compound	space group	case	functional	result
In1 S4 Sb1	#10	-0.5% axial strain in the [010] direction	optPBE-vdW	energy relative to the unstrained structure 0.202 meV/atom; applied uniaxial stress (σ > 0 for tension) -0.488 GPa
Ag3 Bi1 O6 Tl2	#12	+1.6% biaxial strain in (100), no Poisson relaxation	DFT (PBEsol)	energy relative to the unstrained structure 6.533 meV/atom; mean biaxial stress (tension positive) 3.752 GPa
Zn4InGaO7	P63/mmc	-1.2% biaxial strain in the (0001) plane	MACE-MPA-0 (machine-learned potential)	energy relative to the unstrained structure 2.693 meV/atom; mean biaxial stress (tension positive) -2.985 GPa
Pt1 Te5	#10	shear strain of +1.12% between the [010] and [100] directions	PET-OMat-S (machine-learned potential)	energy relative to the unstrained structure 0.307 meV/atom; shear component of the stress tensor 0.314 GPa
Cu2 S3 Si1	#36	+2% axial strain in the [100] direction	DFT-LDA	energy relative to the unstrained structure 2.484 meV/atom; applied uniaxial stress (σ > 0 for tension) 2.380 GPa
gamma-TaNO	-	(001) in-plane biaxial strain of -2.4%	AM05	energy relative to the unstrained structure 23.69 meV/atom; mean biaxial stress (tension positive) -11.79 GPa
Cs1 F5 K2 Rb2	#12	-2% axial strain in the [001] direction	PET-OMat-S (machine-learned potential)	energy relative to the unstrained structure 0.872 meV/atom; applied uniaxial stress (σ > 0 for tension) -0.577 GPa
Mo1 S3 Se5 W3	#156	(0001) in-plane biaxial strain of +1%	PET-OMAD-S+D3(BJ) (machine-learned potential)	energy relative to the unstrained structure 3.069 meV/atom; mean biaxial stress (tension positive) 2.700 GPa
As1 Cl6 K2 Tl1	#146	+1.6% biaxial strain in (11-20), no Poisson relaxation	r2SCAN meta-GGA	energy relative to the unstrained structure 1.941 meV/atom; mean biaxial stress (tension positive) 0.594 GPa
TiNbNi2Zn2	P-3m1	+2% uniaxial strain along [1-100], other dimensions held	PET-OMat-S (machine-learned potential)	energy relative to the unstrained structure 4.152 meV/atom; applied uniaxial stress (σ > 0 for tension) 4.699 GPa
Ba1 Ca1 Ni1	#11	uniaxial [100] strain of +2%, laterally clamped	r2SCAN+rVV10	energy relative to the unstrained structure 0.888 meV/atom; applied uniaxial stress (σ > 0 for tension) 0.395 GPa
Fe1 Mn5	#189	shear strain of +1.12% between the [11-20] and [1-100] directions	PET-OMat-S (machine-learned potential)	energy relative to the unstrained structure 0.458 meV/atom; shear component of the stress tensor 1.180 GPa
Au1 Ge1 Sc1	#216	-0.8% axial strain in the [111] direction	DFT (PBEsol)	energy relative to the unstrained structure 0.648 meV/atom; applied uniaxial stress (σ > 0 for tension) -1.253 GPa
ZnTa2O6	P42/mnm	-3% uniaxial strain along [001]	MACE-MPA-0 (machine-learned potential)	energy relative to the unstrained structure 9.967 meV/atom; applied uniaxial stress (σ > 0 for tension) -9.069 GPa
Si1 Sn1	#186	(0001) in-plane biaxial strain of -2%	PET-OMAD-S (machine-learned potential)	energy relative to the unstrained structure 8.359 meV/atom; mean biaxial stress (tension positive) -2.540 GPa
scheelite-type zirconium germanate	-	(001) in-plane biaxial strain of -1.5%	r2SCAN meta-GGA	energy relative to the unstrained structure 7.235 meV/atom; mean biaxial stress (tension positive) -7.477 GPa
face-centered cubic gold	-	+3% biaxial strain in (111), no Poisson relaxation	EAM (force field)	energy relative to the unstrained structure 30.31 meV/atom; mean biaxial stress (tension positive) 8.652 GPa
carbon (C)	#227	shear strain of +2.25% between the [001] and [110] directions	DFT (PBEsol)	energy relative to the unstrained structure 5.085 meV/atom; shear component of the stress tensor 12.89 GPa
Cd3 S1 Te4 Zn2	#8	(010) in-plane biaxial strain of -1.2%	r2SCAN meta-GGA	energy relative to the unstrained structure 2.252 meV/atom; mean biaxial stress (tension positive) -0.999 GPa
Si3GeC6	Cm	+0.75% biaxial strain in the (100) plane	PET-MAD-S 1.6 (machine-learned potential)	energy relative to the unstrained structure 1.869 meV/atom; mean biaxial stress (tension positive) 3.847 GPa
F1 O3 Se1 Y1	#11	-0.75% axial strain in the [100] direction	r2SCAN meta-GGA	energy relative to the unstrained structure 0.461 meV/atom; applied uniaxial stress (σ > 0 for tension) -1.170 GPa
Hf1 N1 Nb2	#129	(001) in-plane biaxial strain of +1%	OFR2	energy relative to the unstrained structure 2.454 meV/atom; mean biaxial stress (tension positive) 2.909 GPa
Al3 As1 Sb2	#119	-3% axial strain in the [001] direction	r2SCAN meta-GGA	energy relative to the unstrained structure 4.810 meV/atom; applied uniaxial stress (σ > 0 for tension) -1.821 GPa
ZnHgSe2	Cm	+2% uniaxial strain along [001]	Stillinger-Weber (force field)	energy relative to the unstrained structure 1.891 meV/atom; applied uniaxial stress (σ > 0 for tension) 1.226 GPa